Co2AlGe2 in P-3m1, neutral Al vacancy, 30-atom cell by r²SCAN => density of electronic states g(E) within roughly 0.4 eV on either side of the Fermi level 0.553 states/eV per atom